Calculated properties

At the r2SCAN meta-GGA level, B19 VPt (ε_[100] = +1.2%, uniaxial) (remark: doubtful: the average over energy may be far from the value at the Fermi level itself, and can even change the other way) shows a density of electronic states g(E) within roughly 0.2 eV on either side of the Fermi level of 0.976 states/eV per atom.
According to DFT (PBEsol), ZrPd5Ga in P4/mmm (-2% uniaxial strain along [001]) has a volume per atom of 15.7 Å³/atom.